{"compound": "Nb2SrBa3O9", "space_group": "P63/mmc", "method": "HSE06@PBE", "calculated band gap Eg [eV]": 5.25}